First-principles data

transition-state theory on optB88-vdW//r²SCAN+rVV10 (no better than guessing on published processes) run on pristine Cu(111) against a methylated amorphous SiO₂ model of SiOCH bearing 2.8 Si-CH₃ and 1.4 OH groups per nm², initial uptake of RuO4 after the inhibitor pivalic acid (100 Pa; a full layer wherever it stays), precursor gas at 10 Pa (remark: r2SCAN+rVV10 missed its lab check on sticking probabilities; first steps on ideal surfaces, not a film's selectivity; one patch of a glass that a learned potential made; the slab may have a lower form; this approach missed its lab check on selectivity; uptake on Cu(111) is rough; uptake on SiOCH may be too low) finished: orders of magnitude by which uptake on Cu(111) is faster than on SiOCH at 150 °C = 10.5, orders of magnitude by which uptake on Cu(111) is faster than on SiOCH at 250 °C = 9.3, orders of magnitude by which uptake on Cu(111) is faster than on SiOCH at 350 °C = 8.8